When N on O's site in amorphous In-Zn oxide (In:Zn = 2:1) (mean over sites) is calculated with HSE06 (remark: a learned potential made the glass; not checked against measurements, and a related check on crystals missed), the transition level (+1/-1) above Ev is 1.66 eV. When an O atom (bonded to 1 In, 1 Ga and 2 Zn; 2.92 Å from the defect) at an O vacancy holding one H (charge -1; as H on metal; the missing O was bonded to 3 In and 1 Zn; nearest metals In at 1.7 Å, Zn at 2.0 Å, In at 2.5 Å, In at 2.7 Å and In at 2.8 Å) in low-density a-InGaZnO4 model with ρ = 5.53 g·cm⁻³ is calculated with r2SCAN (remark: such values missed their lab check; a learned potential made the glass; it may ionize in a larger cell; metals trap two of the electrons, and in HSE06 such forms are almost never as stable as charge +1), the ¹⁷O QCC (C_Q) is -3.35 MHz and the asymmetry parameter of the nuclear quadrupole interaction is 0.25. We ran PBEsol at r2SCAN's lattice on a Co interstitial paired with a substitutional C dopant in diamond cubic Si (charge 0, C2v symmetry, local vibrational mode: the 2nd highest of 3 found about its light atoms) (remark: further local modes may be missing) and found that its harmonic frequency calculated in the 64-atom host supercell with one k-point is 603 cm-1. When MoF6 adsorbed on pristine amorphous Al2O3 (1.11 nm² periodic slab, gas held at 10 Pa) is calculated with transition-state theory on ωB97M-V//r2SCAN+rVV10 (remark: not checked against measurements; one patch of a glass that a learned potential made; the adsorbed molecule has a nearly broken bond), the common logarithm of the fraction of sites occupied by the intact molecule at equilibrium at 250 °C, disregarding reactions is 0.0.